Calculations on a HfSi2/N-terminated diamond (110) Schottky junction with r2SCAN meta-GGA yield an interface energy of 4.43 J/m².
With r2SCAN meta-GGA, we obtain for Pt7Cu on AlSb(110) an interface energy of -2.42 J/m².
Calculations on an YAu/CdSe (000-1) Schottky junction with r2SCAN meta-GGA yield an interface energy of -1.25 J/m².
With r2SCAN meta-GGA, we obtain for a WSi2/Si (111) Schottky junction, with interfacial Ge an interface energy of 1.72 J/m².
Calculations on a ZrZn2/AlGaN2 (0001) Schottky junction with r2SCAN meta-GGA yield an interface energy of -0.71 J/m².
Calculations on a Sr/InAlP2 (001) Schottky junction with r2SCAN meta-GGA yield an interface energy of -2.14 J/m².
Calculations on an OsO2/6H-SiC (0001) Schottky junction with r2SCAN meta-GGA yield an interface energy of -2.94 J/m².
Calculations on a Nb/Si (001) Schottky junction with r2SCAN meta-GGA yield an interface energy of -0.59 J/m².